crystal	space group	functional	theoretical density [g cm⁻³]	signed distance to the hull of all other phases (positive above) [meV/atom]	cohesive energy E_c [eV atom⁻¹]	electronic density of states at the Fermi level N(E_F) [per eV per atom]
Ba₂AgAu₆	Amm2, #38	r2SCAN	11.33	39	3.60	0.28